First-principles data

Task: estimate the DFT-PBEsol result for titanium(IV) oxide-II (space group Pbcn, no. 60).
Answer: hole mass (harmonic mean over directions) 1.515 m_e
In the lab, TiO2 (anatase, I41/amd) shows a hole mass of 0.8 m_e (298 K).

Q: What does GFN1-xTB (tight binding) give for 19H-carborundum (+2.4% biaxial strain parallel to (0001), zero out-of-plane strain)?
A: The hole mass (harmonic mean over directions) is 0.772 m_e.
When unstrained SiC (phase not stated) is measured, the hole mass is 1 m_e (mean value).

Task: estimate the PBEsol+U result for ZrO2 (space group C2/m) (remark: doubtful).
Answer: hole mass (harmonic mean over directions) 3.663 m_e

Q: What does RPBE give for LaScAl<sub>2</sub>O<sub>6</sub> (space group Fm-3m, no. 225)?
A: The hole mass (harmonic mean over directions) is 0.739 m_e.

Task: estimate the rev-vdW-DF2 result for Hf<sub>2</sub>TiS<sub>6</sub> (space group C2/m, no. 12).
Answer: hole mass (harmonic mean over directions) 0.620 m_e

Task: estimate the DFT-PBEsol result for SrAgSH (space group P4/nmm, no. 129) (fixed SrAgSF cell) (remark: doubtful).
Answer: hole mass (harmonic mean over directions) 0.914 m_e

Task: estimate the DFT-r2SCAN result for Cr<sub>4</sub>S<sub>3</sub>Se<sub>3</sub> (space group R3, no. 146) (+0.8% [0001] uniaxial strain).
Answer: hole mass (harmonic mean over directions) 0.435 m_e, largest spin moment on one atom 2.983 μB, energy relative to the unstrained cell 0.326 meV/atom and uniaxial stress, positive in tension 0.728 GPa

Task: estimate the DFT-r2SCAN result for BaSrZr<sub>2</sub>O<sub>6</sub> (space group Amm2, no. 38) (-1.2% [001] uniaxial strain) (remark: doubtful).
Answer: hole mass (harmonic mean over directions) 1.286 m_e, energy relative to the unstrained cell 1.425 meV/atom and uniaxial stress, positive in tension -2.702 GPa

Q: What does rev-vdW-DF2 give for GaB<sub>3</sub>N<sub>3</sub>As (space group Cm, no. 8) (at p = 2 GPa) (remark: doubtful: the gap is so narrow that the bands may be inverted)?
A: The hole mass (harmonic mean over directions) is 0.386 m_e.

Task: estimate the mBJ result for Cd<sub>2</sub>Mg<sub>2</sub>ZnTe<sub>5</sub> (space group R3m, no. 160).
Answer: hole mass (harmonic mean over directions) 0.421 m_e

Task: estimate the r2SCAN+rVV10 result for LiYPCl (space group R3m, no. 160) (+2.25% biaxial strain parallel to (0001)).
Answer: hole mass (harmonic mean over directions) 2.351 m_e, energy relative to the unstrained cell 7.593 meV/atom and mean in-plane stress, positive in tension 2.426 GPa

Q: What does r2SCAN+rVV10 give for W<sub>3</sub>MoSSe<sub>7</sub> (space group P3m1, no. 156)?
A: The hole mass (harmonic mean over directions) is 0.950 m_e.

Task: estimate the r2SCAN+D3(BJ)-ATM result for KLaHf<sub>2</sub>O<sub>6</sub> (space group P4/mmm, no. 123) (remark: doubtful).
Answer: hole mass (harmonic mean over directions) 1.632 m_e

Task: estimate the DFT (LDA) result for Ge<sub>2</sub>SiN<sub>4</sub> (space group Cc, no. 9) (-3% [010] uniaxial strain) (remark: doubtful).
Answer: hole mass (harmonic mean over directions) 1.298 m_e

Task: estimate the DFT-r2SCAN result for MgSnZn<sub>2</sub>O<sub>4</sub> (space group P3m1, no. 156).
Answer: hole mass (harmonic mean over directions) 0.955 m_e

Q: What does DFT-PBEsol give for Cu<sub>2</sub>CdTiTe<sub>4</sub> (space group I-42m, no. 121) (+1% [110] uniaxial strain) (remark: doubtful: the gap is so narrow that the bands may be inverted)?
A: The hole mass (harmonic mean over directions) is 0.381 m_e.

Task: estimate the DFT-r2SCAN result for InGaS<sub>2</sub> (space group P-6m2, no. 187).
Answer: hole mass (harmonic mean over directions) 0.415 m_e

Task: estimate the revPBE+D3(BJ) result for B<sub>4</sub>N<sub>3</sub>P (space group P-6m2, no. 187).
Answer: hole mass (harmonic mean over directions) 0.074 m_e

Q: What does DFT-PBEsol give for BeZn2S2Te (space group Imm2)?
A: The hole mass (harmonic mean over directions) is 0.453 m_e.

Q: What does DFT (LDA) give for defect chalcopyrite cadmium selenogallate (space group I-4, no. 82) (-3% biaxial strain parallel to (001))?
A: The hole mass (harmonic mean over directions) is 0.265 m_e.

Task: estimate the DFT (LDA) result for HgZn2S3 (space group P3m1) (+1% biaxial strain in the (0001) plane).
Answer: hole mass (harmonic mean over directions) 0.304 m_e

Task: estimate the SCAN result for alpha-hexaboron monoxide (-4.5% strain along [0001], no Poisson relaxation).
Answer: hole mass (harmonic mean over directions) 0.475 m_e, energy relative to the unstrained cell 24.55 meV/atom and uniaxial stress, positive in tension -24.21 GPa

Task: estimate the rev-vdW-DF2 result for YScGa<sub>4</sub>N<sub>6</sub> (space group Cm, no. 8) (+2.4% biaxial strain parallel to (001)).
Answer: hole mass (harmonic mean over directions) 1.524 m_e

Task: estimate the rSCAN result for CaZn<sub>3</sub>O<sub>4</sub> (space group Amm2, no. 38).
Answer: hole mass (harmonic mean over directions) 0.822 m_e

Task: estimate the revPBE result for BeCd<sub>2</sub>ZnSe<sub>4</sub> (space group Pm, no. 6).
Answer: hole mass (harmonic mean over directions) 0.308 m_e

Task: estimate the DFT-PBEsol result for Ge<sub>3</sub>Si<sub>3</sub>N<sub>8</sub> (space group Pm, no. 6) (+1.5% biaxial strain parallel to (001)).
Answer: hole mass (harmonic mean over directions) 1.178 m_e, energy relative to the unstrained cell 6.114 meV/atom and mean in-plane stress, positive in tension 5.763 GPa

Q: What does DFT-PBE give for Y6GaAlN8 (space group P3m1)?
A: The hole mass (harmonic mean over directions) is 0.491 m_e.

Q: What does PBE+D3(BJ) give for BiSb3S6 (space group R3m) (remark: doubtful: the gap is so narrow that the bands may be inverted)?
A: The hole mass (harmonic mean over directions) is 0.275 m_e.

Task: estimate the vdW-DF-cx result for WMo<sub>3</sub>Se<sub>2</sub>Te<sub>6</sub> (space group Cm, no. 8) (-1.5% [010] uniaxial strain).
Answer: hole mass (harmonic mean over directions) 2.142 m_e

Task: estimate the DFT-PBE result for Li4SnO4 (space group P-1) (remark: doubtful).
Answer: hole mass (harmonic mean over directions) 2.117 m_e

Q: What does WC give for Ba2LaNbS6 (space group C2/m) (+1.6% biaxial strain in the (001) plane)?
A: The hole mass (harmonic mean over directions) is 1.256 m_e.

Q: What does DFT-PBEsol give for TaNb<sub>2</sub>AsO<sub>10</sub> (space group P4mm, no. 99)?
A: The hole mass (harmonic mean over directions) is 1.411 m_e.